1. monoclinic ordered PbS₀.₅Te₀.₅ in #12, +1.5% strain applied along the [001] axis: PBEsol V/N 30 Å^3/atom